{"formula": "tetragonal Ca3ZnON2", "sg": "P4/mmm", "xc": "r2SCAN shifted to the HSE06 gap", "ordinary refractive index at 589 nm": 2.22, "refractive index nc at 589 nm": 2.77}
{"formula": "tetragonal Hg2SiTe4", "sg": "I-42m", "xc": "r2SCAN+rVV10 shifted to the HSE06 gap", "ordinary refractive index at 589 nm": 3.77, "refractive index nc at 589 nm": 3.85}
{"formula": "rhombohedral HgVF6", "sg": "R-3", "xc": "r2SCAN shifted to the HSE06 gap", "ordinary refractive index at 589 nm": 1.69, "refractive index nc at 589 nm": 1.72}
{"formula": "trigonal RbNaTcBr6", "sg": "P-31c", "xc": "r2SCAN+rVV10 shifted to the HSE06 gap", "ordinary refractive index at 589 nm": 2.01, "refractive index nc at 589 nm": 2.00}
{"formula": "MgCd4S5", "sg": "R3m", "xc": "r2SCAN+rVV10 shifted to the HSE06 gap", "ordinary refractive index at 589 nm": 2.38, "refractive index nc at 589 nm": 2.37}
{"formula": "triclinic Sr2Co(SeO3)3", "sg": "P-1", "xc": "r2SCAN+U shifted to the HSE06 gap", "refractive index at 589 nm for light polarized at 45° to a": 1.83, "index of refraction at 589 nm along a principal axis tilted 39° from b": 1.85, "principal index of refraction at λ = 589 nm with vibration direction 44° from c": 1.88}
{"formula": "RbNaCdCl4", "sg": "P21/m", "xc": "r2SCAN+rVV10 shifted to the HSE06 gap", "b-axis refractive index at 589 nm": 1.65, "principal index of refraction at λ = 589 nm with vibration direction 25° from c": 1.67, "refractive index at 589 nm for light polarized at 41° to a": 1.68}
{"formula": "orthorhombic Cs3NpSe4", "sg": "Cmmm", "xc": "r2SCAN+rVV10 shifted to the HSE06 gap", "refractive index na at 589 nm": 2.26, "b-axis refractive index at 589 nm": 2.44, "refractive index nc at 589 nm": 2.54}
{"formula": "monoclinic RbTaOCl4", "sg": "C2", "xc": "r2SCAN+rVV10 shifted to the HSE06 gap", "b-axis refractive index at 589 nm": 1.92, "principal index of refraction at λ = 589 nm with vibration direction 46° from c": 1.97, "refractive index at 589 nm for light polarized at 27° to a": 1.99}
{"formula": "orthorhombic RbRa2BiO5", "sg": "Immm", "xc": "r2SCAN shifted to the HSE06 gap", "refractive index na at 589 nm": 2.05, "b-axis refractive index at 589 nm": 2.06, "refractive index nc at 589 nm": 2.13}
{"formula": "triclinic C10H24ClGaN2O2", "sg": "P-1", "xc": "r2SCAN+rVV10 shifted to the HSE06 gap", "principal index of refraction at λ = 589 nm with vibration direction 36° from c": 1.59, "index of refraction at 589 nm along a principal axis tilted 54° from b": 1.61, "index of refraction at 589 nm along a principal axis tilted 37° from b": 1.62}
{"formula": "monoclinic FeUCl6", "sg": "C2/m", "xc": "r2SCAN+U+rVV10 shifted to the HSE06 gap", "b-axis refractive index at 589 nm": 1.82, "principal index of refraction at λ = 589 nm with vibration direction 16° from c": 1.89, "refractive index at 589 nm for light polarized at 34° to a": 1.91}
{"formula": "triclinic NaCu2UBr8", "sg": "P-1", "xc": "r2SCAN+U shifted to the HSE06 gap", "principal index of refraction at λ = 589 nm with vibration direction 45° from c": 1.28, "index of refraction at 589 nm along a principal axis tilted 25° from b": 1.82, "index of refraction at 589 nm approximately perpendicular to the bc-plane": 1.81}
{"formula": "monoclinic K3NdSm2O6", "sg": "C2/m", "xc": "r2SCAN shifted to the HSE06 gap", "refractive index n for 589 nm light polarised normal to (001)": 1.80, "refractive index na at 589 nm": 1.89, "b-axis refractive index at 589 nm": 1.89}
{"formula": "trigonal RbDySnCl6", "sg": "P312", "xc": "r2SCAN+rVV10 shifted to the HSE06 gap", "ordinary refractive index at 589 nm": 1.85, "refractive index nc at 589 nm": 1.79}
{"formula": "Na4SiS4", "sg": "P-421c", "xc": "r2SCAN shifted to the HSE06 gap", "ordinary refractive index at 589 nm": 2.00, "refractive index nc at 589 nm": 1.99}